Computed values

Ta₃Al₂CoSr₆O₁₈ in Immm, No. 71 / r2SCAN+rVV10 / incompressibility: 194 GPa